DFT results

Compound & System & Method & Remark & Mixing energy relative to isostructural CrCl3 and CrI3 sheets [meV per atom] \\
\hline
ordered CrI2.5Cl0.5 & atomically thin sheet & DFT-PBE & doubtful: the cell and its end members may not have kept one structure & 9.452 \\